When MnAgAu$_6$ [#38] is calculated with DFT-r2SCAN, the mean Bader charge on manganese atoms is 1.05 e, the mean Bader charge on silver atoms is 0.17 e and the mean Bader charge on gold atoms is -0.20 e. We ran r²SCAN+rVV10 on La$_5$Ga$_4$SnSb$_{10}$ [#1] and found that its mean Bader charge on lanthanum atoms is 1.51 e, its mean Bader charge on gallium atoms is 0.08 e, its mean Bader charge on tin atoms is 0.05 e and its mean Bader charge on antimony atoms is -0.79 e.